Computed values

- monoclinic PdCo2Sn4 (space group C2/m, monoclinic): DFT (PBEsol) lowest zone-centre optic mode frequency (negative when imaginary) 94.42 1/cm